With r²SCAN+rVV10, we obtain for As2Se5 (Ama2) a total magnetic moment per atom of 0.00 μB per atom. Calculations on Cu4Mg2HfTiO8 (C2/c) with r²SCAN yield a total magnetic moment per atom of 0.00 μB per atom. With r²SCAN, we obtain for B2O4Sr (Aea2) a total magnetic moment per atom of 0.00 μB per atom. With r²SCAN, we obtain for C6Nb5Y (C2/m) a total magnetic moment per atom of 0.00 μB per atom. With GGA-PBEsol, we obtain for Fe6LaNaPd2Sb24 (R-3) a total magnetic moment per atom of 0.00 μB per atom. With r²SCAN, we obtain for S4Sc6Zn (Cmcm) a total magnetic moment per atom of 0.00 μB per atom. With r²SCAN, we obtain for K3O12RbTa4 (Im-3m) a total magnetic moment per atom of 0.00 μB per atom. With r²SCAN, we obtain for CNTi2 (P4/mmm) a total magnetic moment per atom of 0.00 μB per atom. With r²SCAN+U, we obtain for O13Ti5V2 (P-1) a total magnetic moment per atom of 0.00 μB per atom. With r²SCAN+rVV10, we obtain for MoO3 (Ama2) a total magnetic moment per atom of 0.00 μB per atom. Calculations on BiCrO3 (R3c) with r²SCAN+U yield a total magnetic moment per atom of 0.00 μB per atom. When BiCrO3 (C2/c) is measured, the saturation moment per atom is 0.01 μB (in a saturating field, approximate weak net moment of antiferromagnet, below 120 K). Calculations on O8Sc4Ti (Cm) with r²SCAN yield a total magnetic moment per atom of 0.00 μB per atom. Calculations on HfTe5 (Cmcm) with rev-vdW-DF2 yield a total magnetic moment per atom of 0.00 μB per atom. With r²SCAN, we obtain for As2CrNi (P-3m1) a total magnetic moment per atom of 0.00 μB per atom. Calculations on Rh3SbSn2 (P-62m) with r²SCAN yield a total magnetic moment per atom of 0.00 μB per atom. Calculations on InIrNa2S4 (R-3m) with r²SCAN yield a total magnetic moment per atom of 0.00 μB per atom. Calculations on Gd3Au5O12 (C2/c) with r²SCAN (remark: the magnetic order is undecided) yield a total magnetic moment per atom of 0.00 μB per atom. Calculations on Ge4Te3S (C2/m) with r²SCAN+rVV10 yield a total magnetic moment per atom of 0.00 μB per atom. With GGA-PBEsol, we obtain for MgPt (P4/mmm) a total magnetic moment per atom of 0.00 μB per atom. With GGA-PBEsol, we obtain for Ta4O (C2/m) a total magnetic moment per atom of 0.00 μB per atom. With rev-vdW-DF2, we obtain for GeLi (Cmcm) a total magnetic moment per atom of 0.00 μB per atom. With r²SCAN+rVV10, we obtain for hexagonal MnTe a total magnetic moment per atom of 0.00 μB per atom. With r²SCANh, we obtain for GeTe (R-3m) a total magnetic moment per atom of 0.00 μB per atom. Calculations on Bi3O11Re3 (Pn-3) with r²SCAN yield a total magnetic moment per atom of 0.00 μB per atom.